Relaxed structures from a DFT study of Rh on Mg's site in MgZnO2 (Pmc21)

They can include metastable forms and reference structures, such as a clean host or a free molecule. Learned potentials proposed many of the starting structures, and made any amorphous part.

A periodic cell (15 Mg, 32 O, 1 Rh and 16 Zn atoms, charge -1, net moment 2 μB), relaxed in HSE06:
64
Lattice="-6.5291 5.614 5.1527 -6.5291 5.614 -5.1527 -6.5291 -5.614 5.1527" pbc="T T T"
Mg -6.54 4.726 -2.516
O -8.186 3.761 -1.998
O -4.894 3.76 -1.998
O -9.808 6.534 -1.968
Mg -9.866 0.97 0.016
Mg -6.54 0.966 0.006
Mg -3.214 0.969 0.016
Zn -11.456 3.74 0.031
Zn -8.209 3.728 -0.021
Zn -4.873 3.727 -0.021
Mg -9.825 6.583 -0.013
Zn -11.465 9.411 0.013
O -6.54 4.586 0.541
O -8.19 1.846 0.578
O -4.89 1.846 0.578
O -13.07 4.747 0.596
O -9.802 4.721 0.608
O -11.444 7.495 0.58
O -11.384 1.938 0.716
O -13.069 10.263 0.69
Mg -6.54 4.567 2.507
Mg -9.809 -0.932 2.572
Mg -6.54 -0.945 2.59
Mg -3.271 -0.933 2.571
Zn -14.647 1.872 2.65
Zn -11.491 1.872 2.65
Zn -8.197 1.865 2.561
Zn -4.883 1.864 2.561
Mg -13.069 4.69 2.566
Mg -9.802 4.672 2.579
Zn -14.689 7.503 2.562
Zn -11.45 7.502 2.562
O -8.18 -1.837 3.179
O -4.901 -1.837 3.178
O -9.801 0.921 3.185
O -6.54 0.937 3.161
O -8.181 3.741 3.162
O -4.899 3.741 3.162
O -14.695 3.8 3.168
O -11.444 3.8 3.169
O -16.317 6.549 3.185
O -9.822 6.549 3.186
O -13.07 6.556 3.186
O -13.069 0.938 3.359
Rh -6.539 -4.607 4.65
Mg -9.784 0.969 5.14
Mg -6.54 0.991 5.133
Zn -14.707 3.788 5.14
Zn -11.431 3.788 5.14
Zn -8.153 -1.875 5.184
Zn -8.143 3.796 5.166
Mg -13.069 0.952 5.397
O -14.772 1.924 5.706
O -11.366 1.925 5.706
O -8.165 1.88 5.733
O -9.809 -0.894 5.76
O -16.338 4.716 5.759
O -13.069 4.713 5.774
O -9.799 4.715 5.759
O -8.225 -3.676 5.868
Mg -9.807 -0.941 7.73
O -13.07 0.896 7.668
Zn -14.78 1.921 7.692
Zn -11.36 1.921 7.692

A periodic cell (15 Mg, 32 O, 1 Rh and 16 Zn atoms, charge -3), relaxed in HSE06 with forces of up to 0.11 eV/Å left:
64
Lattice="-6.5291 5.614 5.1527 -6.5291 5.614 -5.1527 -6.5291 -5.614 5.1527" pbc="T T T"
Mg -9.731 4.702 -2.616
Mg -6.531 4.758 -2.541
O -8.15 3.741 -1.951
O -4.865 3.761 -1.962
O -9.783 6.545 -1.948
Zn -11.251 9.303 -0.06
Mg -6.503 0.95 -0.042
Mg -3.194 0.904 0.005
Mg -9.791 0.959 -0.001
Zn -8.145 3.719 0.025
Zn -4.852 3.74 0.014
Zn -11.415 3.767 0.02
Mg -9.736 6.55 0.003
O -8.122 1.823 0.566
O -4.884 1.836 0.554
O -11.247 1.987 0.641
O -9.741 4.713 0.622
O -13.023 4.823 0.569
O -11.354 7.428 0.577
O -6.508 4.556 0.673
O -12.835 9.93 0.703
Mg -9.792 -0.937 2.547
Mg -6.481 -0.927 2.544
Zn -14.562 1.742 2.522
Zn -11.532 1.814 2.534
Zn -8.168 1.866 2.545
Zn -4.836 1.855 2.522
Mg -13.059 4.672 2.525
Zn -14.675 7.519 2.526
Mg -9.792 4.649 2.584
Zn -11.415 7.521 2.554
Mg -6.518 4.64 2.678
O -8.132 -1.794 3.113
O -9.781 0.921 3.146
O -6.502 0.95 3.15
O -14.655 3.732 3.132
O -4.824 3.736 3.118
O -11.453 3.76 3.109
O -13.053 6.544 3.141
O -4.856 -1.803 3.185
O -8.176 3.717 3.157
O -16.268 6.526 3.181
O -9.827 6.528 3.165
O -12.966 0.923 3.533
Zn -8.131 -1.669 5.085
Mg -9.791 1.044 5.098
Mg -6.509 1.075 5.12
Zn -14.659 3.705 5.109
Zn -11.513 3.707 5.079
Zn -8.18 3.943 5.191
Mg -13.027 0.925 5.547
Rh -7.167 -5.044 5.611
O -8.421 -3.395 5.721
O -9.809 -0.797 5.732
O -8.164 1.929 5.705
O -16.242 4.708 5.737
O -13.087 4.715 5.734
O -14.736 1.904 5.795
O -11.346 1.92 5.772
O -10.002 4.659 5.761
Mg -9.74 -0.951 7.681
O -13.002 0.937 7.766
Zn -11.358 1.922 7.781
Zn -14.678 1.869 7.864

A periodic cell (15 Mg, 32 O, 1 Rh and 16 Zn atoms, charge -2, net moment 1 μB), relaxed in HSE06 with forces of up to 0.12 eV/Å left:
64
Lattice="-6.5291 5.614 5.1527 -6.5291 5.614 -5.1527 -6.5291 -5.614 5.1527" pbc="T T T"
Mg -6.522 4.73 -2.461
O -8.171 3.75 -1.96
O -4.863 3.751 -1.965
O -9.769 6.545 -1.99
Mg -3.211 0.903 -0.016
Mg -9.8 0.971 -0.003
Mg -6.503 0.951 -0.038
Zn -8.173 3.715 0.02
Zn -4.86 3.723 0.011
Zn -11.422 3.767 0.013
Mg -9.761 6.565 -0.031
Zn -11.321 9.32 -0.041
O -8.125 1.822 0.564
O -4.871 1.826 0.56
O -6.517 4.564 0.613
O -9.756 4.731 0.597
O -13.045 4.784 0.57
O -11.381 7.441 0.566
O -11.237 2.003 0.671
O -12.954 9.903 0.754
Mg -9.796 -0.942 2.55
Zn -8.175 1.852 2.54
Zn -4.856 1.86 2.533
Mg -13.062 4.683 2.533
Zn -14.683 7.518 2.534
Zn -11.42 7.509 2.546
Mg -6.51 -0.936 2.557
Mg -3.241 -0.935 2.555
Zn -14.57 1.804 2.597
Zn -11.499 1.837 2.569
Mg -6.539 4.644 2.614
Mg -9.806 4.656 2.557
O -8.152 -1.823 3.134
O -8.188 3.718 3.136
O -4.865 3.743 3.137
O -14.673 3.76 3.134
O -11.453 3.78 3.133
O -13.056 6.554 3.143
O -4.883 -1.818 3.178
O -9.782 0.909 3.16
O -6.509 0.943 3.151
O -16.29 6.538 3.177
O -9.818 6.533 3.16
O -13 0.941 3.487
Zn -8.141 -1.744 5.108
Mg -9.79 0.991 5.112
Mg -6.522 1.034 5.121
Zn -14.678 3.749 5.113
Zn -11.489 3.728 5.102
Zn -8.214 3.84 5.138
Mg -13.037 0.944 5.513
Rh -7.05 -5.063 5.564
O -9.801 -0.86 5.743
O -14.755 1.924 5.737
O -11.339 1.918 5.74
O -8.172 1.892 5.708
O -16.294 4.711 5.736
O -13.082 4.714 5.745
O -8.339 -3.514 5.774
O -9.926 4.66 5.761
Mg -9.773 -0.942 7.702
O -13.029 0.945 7.707
Zn -14.706 1.878 7.768
Zn -11.374 1.915 7.751

A periodic cell (15 Mg, 32 O, 1 Rh and 16 Zn atoms, charge +3, net moment 2 μB), relaxed in HSE06 with forces of up to 0.23 eV/Å left:
64
Lattice="-6.5291 5.614 5.1527 -6.5291 5.614 -5.1527 -6.5291 -5.614 5.1527" pbc="T T T"
Mg -6.528 4.597 -2.603
Mg -9.787 4.662 -2.552
O -8.145 3.775 -1.968
O -4.911 3.775 -1.968
O -9.811 6.528 -1.927
Mg -9.659 0.871 -0.06
Mg -3.398 0.872 -0.06
Zn -11.291 9.298 -0.051
Mg -6.529 0.965 0.013
Zn -8.14 3.742 0.029
Zn -4.917 3.741 0.029
Zn -11.412 3.856 -0.043
Mg -13.057 6.565 0.028
Mg -9.806 6.557 0.058
Rh -13.059 1.068 0.354
O -11.344 1.751 0.526
O -13.054 10.417 0.512
O -8.153 1.87 0.609
O -4.904 1.87 0.609
O -13.057 4.643 0.628
O -9.797 4.668 0.604
O -11.439 7.495 0.617
O -6.528 4.737 0.669
O -13.059 0.985 2.507
Mg -9.798 -0.952 2.601
Mg -6.528 -0.943 2.569
Zn -8.127 1.859 2.587
Zn -4.93 1.86 2.588
Mg -13.057 4.659 2.613
Mg -9.793 4.651 2.563
Zn -14.663 7.5 2.6
Zn -11.452 7.5 2.6
Zn -14.828 1.921 2.671
Zn -11.287 1.921 2.668
Mg -6.528 4.663 2.676
O -16.312 6.523 3.148
O -9.802 6.523 3.148
O -8.153 -1.871 3.174
O -4.903 -1.871 3.175
O -9.775 0.914 3.226
O -6.528 0.905 3.214
O -14.694 3.745 3.188
O -11.42 3.744 3.189
O -8.168 3.754 3.172
O -4.888 3.754 3.171
O -13.057 6.531 3.192
Zn -8.174 -1.757 5.109
Zn -8.295 3.682 5.101
Mg -9.78 0.943 5.21
Zn -14.664 3.741 5.191
Zn -11.451 3.741 5.191
Mg -13.057 0.953 5.263
O -8.243 -3.858 5.676
O -9.788 -0.945 5.757
O -14.671 1.843 5.778
O -11.444 1.843 5.779
O -8.147 1.88 5.77
O -16.304 4.674 5.781
O -13.057 4.699 5.756
O -9.81 4.675 5.781
Mg -9.792 -0.963 7.715
Zn -14.75 1.898 7.77
Zn -11.365 1.898 7.771
O -13.058 0.972 8.711

A periodic cell (15 Mg, 32 O, 1 Rh and 16 Zn atoms, charge +3), relaxed in HSE06 with forces of up to 0.10 eV/Å left:
64
Lattice="-6.5291 5.614 5.1527 -6.5291 5.614 -5.1527 -6.5291 -5.614 5.1527" pbc="T T T"
Mg -6.528 4.551 -2.56
Mg -9.789 4.662 -2.555
O -8.162 3.757 -1.966
O -4.894 3.757 -1.966
O -9.791 6.532 -1.931
Mg -9.721 0.912 -0.053
Mg -3.336 0.912 -0.053
Zn -11.438 3.91 -0.07
Zn -11.237 9.254 -0.079
Mg -6.528 0.982 0.012
Zn -8.153 3.74 0.028
Zn -4.904 3.74 0.028
Mg -13.057 6.587 0.024
Mg -9.788 6.555 0.057
Rh -13.057 0.925 0.379
O -11.492 1.836 0.525
O -13.058 10.344 0.517
O -8.18 1.867 0.606
O -4.877 1.867 0.606
O -13.057 4.69 0.639
O -9.806 4.667 0.607
O -6.528 4.724 0.649
O -11.426 7.484 0.618
O -13.057 0.922 2.51
Mg -9.797 -0.952 2.598
Mg -6.528 -0.931 2.556
Zn -8.141 1.848 2.583
Zn -4.915 1.848 2.583
Mg -13.057 4.673 2.623
Mg -9.8 4.657 2.567
Zn -14.683 7.482 2.606
Zn -11.431 7.483 2.606
Zn -14.789 1.919 2.683
Zn -11.325 1.92 2.683
Mg -6.528 4.65 2.657
O -8.148 -1.86 3.156
O -4.908 -1.86 3.156
O -9.794 0.918 3.222
O -6.528 0.916 3.209
O -14.691 3.748 3.198
O -11.424 3.748 3.198
O -8.174 3.745 3.159
O -4.883 3.745 3.159
O -16.33 6.525 3.161
O -13.057 6.545 3.195
O -9.784 6.525 3.161
Zn -8.147 -1.704 5.083
Zn -8.35 3.639 5.073
Mg -9.797 0.941 5.21
Zn -14.667 3.757 5.2
Zn -11.448 3.757 5.2
Mg -13.057 0.955 5.294
O -8.093 -3.779 5.677
O -9.78 -0.947 5.759
O -14.669 1.856 5.783
O -11.445 1.856 5.783
O -8.16 1.87 5.771
O -16.324 4.707 5.777
O -13.057 4.718 5.751
O -9.791 4.706 5.777
Mg -9.785 -0.957 7.719
Zn -14.7 1.879 7.796
Zn -11.415 1.879 7.796
O -13.057 0.913 8.665

A periodic cell (15 Mg, 32 O, 1 Rh and 16 Zn atoms, charge +1, net moment 2 μB), relaxed in DD-RSH-CAM with forces of up to 0.19 eV/Å left:
64
Lattice="-6.5291 5.614 5.1527 -6.5291 5.614 -5.1527 -6.5291 -5.614 5.1527" pbc="T T T"
Mg -6.526 4.586 -2.586
Mg -9.78 4.672 -2.576
O -8.16 3.751 -1.979
O -4.892 3.751 -1.979
O -9.796 6.535 -1.956
Mg -9.733 0.933 -0.03
Mg -3.32 0.933 -0.03
Mg -6.526 0.953 -0.013
Zn -8.153 3.748 0.018
Zn -4.899 3.748 0.018
Zn -11.411 3.817 -0.036
Mg -13.055 6.568 0.01
Mg -9.776 6.563 0.015
Zn -11.362 9.311 -0.039
Rh -13.056 0.945 0.232
O -11.313 1.923 0.569
O -8.142 1.862 0.585
O -4.91 1.862 0.585
O -13.055 4.691 0.607
O -9.781 4.705 0.606
O -6.526 4.744 0.615
O -11.41 7.458 0.588
O -13.055 10.178 0.586
Mg -9.802 -0.942 2.577
Mg -6.526 -0.929 2.564
Zn -14.768 1.916 2.577
Zn -11.342 1.915 2.577
Zn -8.145 1.86 2.572
Zn -4.907 1.86 2.572
Mg -13.055 4.666 2.581
Mg -9.793 4.67 2.566
Mg -6.526 4.663 2.606
Zn -14.687 7.481 2.574
Zn -11.423 7.481 2.574
O -13.055 0.918 2.907
O -8.155 -1.849 3.139
O -4.897 -1.849 3.139
O -8.164 3.758 3.141
O -4.888 3.758 3.141
O -9.785 0.921 3.196
O -6.526 0.921 3.196
O -14.691 3.764 3.176
O -11.42 3.764 3.176
O -16.328 6.532 3.167
O -13.055 6.534 3.172
O -9.782 6.532 3.167
Mg -13.055 0.95 5.05
Zn -8.17 -1.797 5.117
Zn -8.219 3.696 5.114
Mg -9.805 0.949 5.168
Zn -14.675 3.749 5.173
Zn -11.435 3.748 5.173
O -8.268 -3.691 5.721
O -14.649 1.844 5.743
O -11.461 1.844 5.744
O -8.172 1.844 5.741
O -9.8 -0.909 5.759
O -16.32 4.696 5.758
O -13.055 4.707 5.756
O -9.79 4.696 5.758
Mg -9.788 -0.944 7.719
Zn -14.704 1.887 7.747
Zn -11.406 1.887 7.747
O -13.056 0.924 8.58

A periodic cell (15 Mg, 32 O, 1 Rh and 16 Zn atoms, net moment 3 μB), relaxed in DD-RSH-CAM:
64
Lattice="-6.5291 5.614 5.1527 -6.5291 5.614 -5.1527 -6.5291 -5.614 5.1527" pbc="T T T"
Mg -9.786 4.67 -2.579
Mg -6.526 4.652 -2.533
O -8.17 3.749 -1.984
O -4.882 3.749 -1.984
O -9.799 6.528 -1.965
Mg -9.761 0.949 -0.001
Mg -6.526 0.948 -0.004
Mg -3.292 0.949 -0.001
Zn -8.166 3.736 0.001
Zn -4.886 3.736 0.001
Zn -11.405 3.785 -0.002
Mg -13.055 6.564 0.003
Mg -9.786 6.561 -0.005
Zn -11.402 9.327 -0.003
O -11.298 1.938 0.64
O -8.141 1.854 0.588
O -4.911 1.854 0.588
O -13.055 4.698 0.603
O -9.771 4.713 0.615
O -6.526 4.682 0.574
O -11.414 7.448 0.587
O -13.055 10.157 0.665
Mg -6.526 4.641 2.538
Mg -9.796 -0.944 2.574
Mg -6.526 -0.946 2.582
Zn -14.7 1.885 2.615
Zn -11.41 1.885 2.615
Zn -8.156 1.861 2.576
Zn -4.896 1.861 2.576
Mg -13.055 4.673 2.572
Mg -9.784 4.674 2.579
Zn -14.687 7.483 2.574
Zn -11.423 7.483 2.573
O -8.162 -1.851 3.158
O -4.889 -1.851 3.158
O -13.055 0.926 3.182
O -9.782 0.915 3.188
O -6.526 0.918 3.189
O -14.689 3.781 3.166
O -11.421 3.781 3.166
O -8.156 3.753 3.158
O -4.896 3.752 3.158
O -16.323 6.54 3.186
O -13.055 6.537 3.18
O -9.787 6.54 3.186
Rh -6.526 -4.671 5.146
Mg -9.795 0.947 5.147
Zn -8.179 3.713 5.15
Zn -8.176 -1.829 5.151
Mg -13.055 0.953 5.172
Zn -14.684 3.762 5.15
Zn -11.427 3.762 5.15
O -8.167 1.834 5.74
O -14.697 1.875 5.706
O -11.413 1.875 5.707
O -8.283 -3.676 5.792
O -9.811 -0.901 5.768
O -16.324 4.698 5.758
O -13.055 4.703 5.767
O -9.787 4.698 5.758
Mg -9.798 -0.94 7.732
Zn -14.712 1.889 7.696
Zn -11.398 1.888 7.696
O -13.055 0.92 8.146

A periodic cell (15 Mg, 32 O, 1 Rh and 16 Zn atoms, charge -1, net moment 2 μB), relaxed in DD-RSH-CAM:
64
Lattice="-6.5291 5.614 5.1527 -6.5291 5.614 -5.1527 -6.5291 -5.614 5.1527" pbc="T T T"
Mg -6.54 4.716 -2.522
O -8.191 3.764 -1.992
O -4.89 3.764 -1.992
O -9.815 6.535 -1.964
Mg -9.835 0.968 0.017
Mg -6.54 0.955 -0.004
Mg -3.245 0.968 0.017
Zn -8.204 3.726 -0.015
Zn -4.876 3.726 -0.016
Zn -11.438 3.752 0.029
Mg -9.822 6.574 -0.019
Zn -11.455 9.385 0.015
O -6.54 4.599 0.535
O -8.169 1.843 0.58
O -4.912 1.843 0.58
O -13.069 4.734 0.598
O -9.79 4.729 0.611
O -11.438 7.471 0.583
O -11.314 1.961 0.717
O -13.069 10.18 0.707
Mg -6.541 4.6 2.494
Mg -9.807 -0.927 2.572
Mg -6.54 -0.936 2.59
Mg -3.273 -0.927 2.571
Zn -14.662 1.877 2.641
Zn -11.477 1.877 2.641
Zn -8.189 1.871 2.566
Zn -4.891 1.871 2.566
Mg -13.069 4.695 2.562
Mg -9.801 4.684 2.575
Zn -14.697 7.501 2.568
Zn -11.44 7.501 2.568
O -8.177 -1.835 3.17
O -4.903 -1.835 3.17
O -9.794 0.921 3.188
O -6.54 0.937 3.173
O -14.695 3.811 3.167
O -11.442 3.81 3.167
O -8.176 3.758 3.157
O -4.905 3.758 3.157
O -16.333 6.553 3.188
O -13.069 6.556 3.18
O -9.804 6.553 3.189
O -13.069 0.938 3.327
Rh -6.54 -4.634 4.77
Mg -9.787 0.961 5.133
Mg -6.54 0.976 5.14
Zn -14.708 3.79 5.138
Zn -11.431 3.79 5.138
Zn -8.171 -1.862 5.181
Zn -8.155 3.772 5.168
Mg -13.069 0.95 5.37
O -14.768 1.918 5.684
O -11.37 1.918 5.684
O -8.171 1.858 5.736
O -9.818 -0.884 5.764
O -16.34 4.714 5.761
O -13.07 4.712 5.775
O -9.8 4.714 5.761
O -8.296 -3.652 5.869
Mg -9.809 -0.931 7.728
O -13.069 0.916 7.692
Zn -14.762 1.921 7.67
Zn -11.376 1.921 7.67

A periodic cell (15 Mg, 32 O, 1 Rh and 16 Zn atoms, charge -2, net moment 1 μB), relaxed in DD-RSH-CAM with forces of up to 0.18 eV/Å left:
64
Lattice="-6.5291 5.614 5.1527 -6.5291 5.614 -5.1527 -6.5291 -5.614 5.1527" pbc="T T T"
Mg -6.527 4.725 -2.458
O -8.181 3.75 -1.963
O -4.859 3.757 -1.969
O -9.779 6.543 -1.98
Mg -6.505 0.943 -0.034
Mg -3.219 0.903 -0.017
Mg -9.792 0.966 -0.007
Zn -8.174 3.712 0.015
Zn -4.859 3.716 0.008
Zn -11.408 3.77 0.015
Mg -9.767 6.565 -0.029
Zn -11.347 9.326 -0.032
Rh -13.591 0.553 0.428
O -8.121 1.817 0.563
O -4.879 1.817 0.563
O -6.516 4.562 0.595
O -9.752 4.74 0.605
O -13.044 4.772 0.575
O -11.385 7.436 0.564
O -11.183 2.023 0.694
O -12.978 9.903 0.765
Zn -8.169 1.852 2.541
Zn -4.863 1.865 2.541
Mg -13.058 4.688 2.535
Zn -14.683 7.513 2.539
Zn -11.422 7.51 2.546
Mg -9.791 -0.938 2.551
Mg -6.51 -0.931 2.559
Mg -3.244 -0.926 2.554
Zn -14.588 1.818 2.614
Zn -11.477 1.849 2.588
Mg -9.802 4.67 2.559
Mg -6.54 4.654 2.581
O -8.148 -1.821 3.136
O -8.184 3.725 3.126
O -14.672 3.778 3.138
O -11.447 3.798 3.141
O -4.871 3.755 3.136
O -4.884 -1.816 3.169
O -9.772 0.904 3.17
O -6.51 0.936 3.163
O -16.296 6.538 3.175
O -9.815 6.541 3.161
O -13.054 6.552 3.152
O -13.002 0.944 3.47
Zn -8.147 -1.764 5.121
Mg -9.787 0.976 5.115
Mg -6.519 1.014 5.129
Zn -11.473 3.737 5.111
Zn -14.685 3.759 5.117
Zn -8.205 3.808 5.134
Mg -13.038 0.942 5.492
O -14.759 1.925 5.717
O -11.332 1.914 5.721
O -8.171 1.869 5.709
O -16.302 4.711 5.741
O -8.364 -3.525 5.796
O -9.805 -0.862 5.751
O -13.077 4.711 5.75
O -9.903 4.659 5.761
Mg -9.775 -0.935 7.705
O -13.031 0.946 7.651
Zn -14.705 1.88 7.742
Zn -11.379 1.912 7.73

A periodic cell (15 Mg, 32 O, 1 Rh and 16 Zn atoms, charge -3), relaxed in DD-RSH-CAM:
64
Lattice="-6.5291 5.614 5.1527 -6.5291 5.614 -5.1527 -6.5291 -5.614 5.1527" pbc="T T T"
Mg -9.735 4.71 -2.619
Mg -6.532 4.754 -2.52
O -4.856 3.765 -1.962
O -8.162 3.742 -1.949
O -9.793 6.546 -1.943
Mg -6.497 0.938 -0.041
Mg -3.208 0.9 -0.003
Mg -9.77 0.957 -0.005
Zn -8.153 3.714 0.027
Zn -4.848 3.732 0.013
Zn -11.399 3.772 0.017
Mg -9.746 6.556 -0.001
Zn -11.293 9.321 -0.046
Rh -0.663 0.554 0.484
O -8.103 1.814 0.564
O -4.889 1.827 0.557
O -6.506 4.56 0.641
O -9.735 4.732 0.622
O -13.026 4.804 0.57
O -11.363 7.432 0.571
O -11.146 2.029 0.687
O -12.878 9.928 0.73
Mg -9.788 -0.931 2.548
Zn -14.581 1.762 2.548
Zn -8.164 1.864 2.545
Zn -4.845 1.862 2.53
Mg -13.057 4.68 2.525
Zn -14.672 7.519 2.534
Mg -6.486 -0.924 2.551
Zn -11.495 1.831 2.559
Mg -6.521 4.65 2.629
Mg -9.794 4.662 2.577
Zn -11.416 7.521 2.551
O -8.133 -1.797 3.115
O -8.174 3.726 3.139
O -4.838 3.749 3.122
O -14.657 3.758 3.139
O -11.453 3.784 3.123
O -13.049 6.545 3.147
O -4.861 -1.807 3.177
O -9.762 0.911 3.169
O -6.503 0.944 3.16
O -16.273 6.529 3.18
O -9.824 6.536 3.16
O -12.963 0.935 3.51
Zn -8.136 -1.707 5.096
Mg -9.785 1.018 5.111
Mg -6.506 1.049 5.125
Zn -14.667 3.726 5.117
Zn -11.501 3.715 5.093
Zn -8.179 3.901 5.18
Mg -13.025 0.928 5.519
O -8.434 -3.425 5.746
O -9.804 -0.812 5.742
O -8.16 1.9 5.708
O -16.26 4.709 5.741
O -13.083 4.711 5.745
O -14.74 1.909 5.764
O -11.338 1.914 5.75
O -9.981 4.654 5.76
Mg -9.749 -0.945 7.687
O -13.01 0.94 7.707
Zn -14.683 1.873 7.817
Zn -11.363 1.917 7.756

A periodic cell (15 Mg, 32 O, 1 Rh and 16 Zn atoms, charge +1, net moment 4 μB), relaxed in DD-RSH-CAM with forces of up to 0.12 eV/Å left:
64
Lattice="-6.5291 5.614 5.1527 -6.5291 5.614 -5.1527 -6.5291 -5.614 5.1527" pbc="T T T"
Mg -6.526 4.648 -2.517
O -8.168 3.754 -1.987
O -4.884 3.754 -1.987
O -9.797 6.533 -1.969
Mg -9.733 0.927 -0.021
Mg -3.319 0.928 -0.021
Rh -13.056 0.986 0.047
Mg -6.526 0.952 -0.001
Zn -8.159 3.74 0.002
Zn -4.893 3.74 0.003
Zn -11.406 3.803 -0.014
Mg -13.055 6.561 0.002
Mg -9.793 6.557 0
Zn -11.386 9.325 -0.013
O -11.355 1.867 0.593
O -8.148 1.859 0.59
O -4.904 1.859 0.59
O -13.055 4.681 0.603
O -9.784 4.697 0.607
O -6.526 4.702 0.591
O -11.422 7.463 0.587
O -13.053 10.264 0.65
Mg -9.793 -0.944 2.572
Mg -6.526 -0.941 2.57
Mg -3.259 -0.944 2.572
Zn -14.713 1.883 2.645
Zn -11.398 1.883 2.646
Zn -8.149 1.868 2.579
Zn -4.904 1.868 2.579
Mg -6.526 4.65 2.553
Mg -13.055 4.671 2.577
Mg -9.785 4.667 2.572
Zn -14.68 7.483 2.577
Zn -11.431 7.483 2.577
O -8.158 -1.855 3.162
O -4.895 -1.856 3.163
O -13.055 0.931 3.153
O -9.784 0.919 3.185
O -6.526 0.918 3.19
O -14.69 3.765 3.159
O -11.42 3.765 3.159
O -8.152 3.763 3.165
O -4.9 3.763 3.164
O -16.323 6.534 3.174
O -13.055 6.533 3.182
O -9.788 6.534 3.174
Zn -8.175 -1.809 5.137
Mg -13.055 0.95 5.143
Zn -8.194 3.712 5.14
Mg -9.788 0.944 5.153
Zn -14.679 3.756 5.151
Zn -11.431 3.756 5.152
O -8.226 -3.744 5.742
O -8.159 1.849 5.74
O -14.687 1.861 5.715
O -11.423 1.861 5.715
O -9.798 -0.916 5.76
O -16.321 4.693 5.755
O -13.055 4.699 5.756
O -9.789 4.693 5.755
Mg -9.797 -0.946 7.725
Zn -14.737 1.901 7.687
Zn -11.375 1.901 7.688
O -13.056 0.944 8.293

A periodic cell (15 Mg, 32 O, 1 Rh and 16 Zn atoms, charge +3, net moment 2 μB), relaxed in DD-RSH-CAM with forces of up to 0.29 eV/Å left:
64
Lattice="-6.5291 5.614 5.1527 -6.5291 5.614 -5.1527 -6.5291 -5.614 5.1527" pbc="T T T"
Mg -6.528 4.622 -2.614
Mg -9.78 4.672 -2.554
O -8.132 3.791 -1.977
O -4.924 3.791 -1.977
O -9.794 6.532 -1.926
Mg -9.649 0.858 -0.059
Mg -3.409 0.858 -0.059
Zn -11.27 9.29 -0.052
Mg -6.529 0.957 0.014
Zn -8.14 3.739 0.029
Zn -4.916 3.739 0.029
Zn -11.409 3.887 -0.049
Mg -13.057 6.569 0.023
Mg -9.799 6.557 0.055
Rh -13.058 1.044 0.32
O -11.361 1.719 0.479
O -13.057 10.426 0.494
O -8.153 1.862 0.604
O -4.904 1.862 0.604
O -13.058 4.652 0.632
O -9.79 4.677 0.611
O -11.436 7.486 0.609
O -6.528 4.717 0.708
O -13.057 1.001 2.377
Mg -9.805 -0.942 2.599
Mg -6.528 -0.937 2.567
Zn -14.813 1.92 2.65
Zn -11.301 1.921 2.648
Zn -8.134 1.852 2.587
Zn -4.922 1.852 2.587
Mg -13.058 4.67 2.613
Mg -9.796 4.659 2.566
Zn -14.659 7.501 2.598
Zn -11.456 7.501 2.598
Mg -6.528 4.633 2.709
O -8.16 -1.85 3.175
O -4.896 -1.849 3.175
O -9.792 0.918 3.226
O -6.528 0.905 3.215
O -14.692 3.743 3.179
O -11.423 3.743 3.179
O -8.181 3.748 3.174
O -4.875 3.748 3.174
O -16.294 6.519 3.163
O -13.057 6.531 3.2
O -9.821 6.519 3.163
Zn -8.177 -1.728 5.104
Zn -8.315 3.676 5.1
Mg -9.787 0.943 5.207
Zn -14.66 3.739 5.188
Zn -11.455 3.737 5.187
Mg -13.057 0.944 5.445
O -8.225 -3.896 5.631
O -9.795 -0.937 5.764
O -14.679 1.845 5.802
O -11.436 1.844 5.802
O -8.15 1.872 5.762
O -16.295 4.675 5.786
O -13.057 4.698 5.761
O -9.82 4.674 5.786
Mg -9.789 -0.955 7.718
Zn -14.774 1.907 7.803
Zn -11.341 1.907 7.804
O -13.056 0.959 8.688

A periodic cell (16 Mg, 32 O and 16 Zn atoms), relaxed in DD-RSH-CAM with forces of up to 0.30 eV/Å left:
64
Lattice="-6.5291 5.614 5.1527 -6.5291 5.614 -5.1527 -6.5291 -5.614 5.1527" pbc="T T T"
Mg -9.795 4.666 -2.567
Mg -6.529 4.665 -2.564
O -8.164 3.758 -1.983
O -4.894 3.758 -1.983
O -9.797 6.532 -1.962
Mg -13.058 0.949 0.007
Mg -6.529 0.948 0.011
Mg -9.793 0.95 0.01
Mg -3.264 0.95 0.011
Zn -11.426 3.743 0.013
Zn -8.164 3.745 0.01
Zn -4.894 3.745 0.009
Mg -13.058 6.562 0.01
Mg -9.793 6.562 0.008
Zn -11.426 9.36 0.013
O -11.428 1.855 0.596
O -8.161 1.857 0.594
O -4.896 1.858 0.594
O -13.058 4.697 0.618
O -9.795 4.697 0.616
O -6.529 4.687 0.612
O -11.425 7.47 0.594
O -13.057 10.313 0.618
Mg -9.791 -0.948 2.586
Mg -6.529 -0.95 2.587
Zn -14.695 1.871 2.59
Zn -11.42 1.87 2.589
Zn -8.159 1.871 2.586
Zn -4.897 1.871 2.586
Mg -16.322 4.666 2.586
Mg -13.058 4.671 2.588
Mg -9.793 4.667 2.586
Mg -6.529 4.666 2.587
Zn -14.691 7.484 2.588
Zn -11.424 7.484 2.587
O -8.16 -1.857 3.172
O -4.896 -1.857 3.172
O -13.058 0.923 3.186
O -9.789 0.918 3.19
O -6.528 0.918 3.192
O -14.688 3.759 3.17
O -11.427 3.758 3.17
O -8.162 3.757 3.173
O -4.896 3.758 3.172
O -16.323 6.534 3.193
O -13.057 6.537 3.193
O -9.792 6.534 3.193
Zn -8.16 -1.87 5.166
Mg -13.057 0.946 5.184
Mg -9.793 0.948 5.16
Zn -14.69 3.747 5.163
Zn -11.425 3.748 5.162
Zn -8.16 3.747 5.166
O -8.159 -3.759 5.749
O -14.695 1.86 5.743
O -11.42 1.861 5.743
O -8.162 1.857 5.746
O -9.792 -0.917 5.769
O -16.322 4.697 5.768
O -13.058 4.695 5.77
O -9.793 4.697 5.768
Zn -14.688 1.869 7.741
Zn -11.426 1.869 7.74
O -13.057 0.918 8.345
